* a-SiO$_{2}$ with an OH site density of 4.1 sites/nm², reaction O-H* + Hf(OtBu)4 → O-Hf(OtBu)3* + tBuOH (Hf(OtBu)4 = tetrakis(tert-butoxo)hafnium) at a full inhibitor layer of bis(dimethylamino)dimethylsilane (bound by SiMe2(NMe2)2 + H* → SiC4H12N* + C2H7N; 2.1 per nm²), surface cell area 1.45 nm², p = 10 Pa: transition-state theory on r2SCAN+rVV10 (remark: not checked against measurements; crowded by its periodic images; one patch of a glass that a learned potential made; the slab has a lower form; with estimated vibrations) Arrhenius E$_{a}$ of the reaction from the adsorbed state at 250 °C 1.54 eV, log10(ν / s⁻¹) of the reaction out of the adsorbed state at 250 °C 10.8, log10 k$_{fwd}$ (k$_{fwd}$ in s⁻¹, adsorbed reactant) at 250 °C -4.0
* a-Si$_{3}$N$_{4}$ with 4.3 NH$_{2}$/nm² and 4.3 NH/nm², reaction [C4H7O2]* + Mo(CO)6 → [C4H7O2]Mo(CO)5* + CO at a full inhibitor layer of butanoic acid (bound by nPrCOOH + NH2* → C4H7O2* + NH3; 4.3 per nm²), surface cell area 1.16 nm², p = 10 Pa: transition-state theory on r2SCAN+rVV10 (remark: not checked against measurements; its edge-sharing tetrahedra may be unusually reactive; one patch of a glass that a learned potential made; the slab has a lower form; with estimated vibrations) Arrhenius E$_{a}$ of the reaction from the adsorbed state at 250 °C 1.38 eV, log10(ν / s⁻¹) of the reaction out of the adsorbed state at 250 °C 12.3, log10 k$_{fwd}$ (k$_{fwd}$ in s⁻¹, adsorbed reactant) at 250 °C -1.0, log10(k$_{rev}$/s⁻¹) at 250 °C 6.9, log10 of the reactive sticking probability at 250 °C -13.6